DFT results

Compound	Functional	Remark	Topmost occupied level with respect to the bulk VBM [eV]	Lowest empty level referenced to the bulk CBM [eV]
the Σ25 (430)[001] symmetric tilt grain boundary in diamond-cubic Si	DFT-PBEsol	from thin grains and few k-points, so it can be tenths of an eV off; may depend on the cell's size	0.11	0.08